Task: estimate the r2SCAN meta-GGA result for the (010) surface of MnRh6Al5 in Cmmm (18.9 Å film).
Answer: magnetic moment 0.40 μB/atom

Task: estimate the optB88-vdW result for a (11-20)-oriented Co2Cu4NiPt surface in P3m1, trigonal (5.1 Å thick film).
Answer: magnetic moment 0.48 μB/atom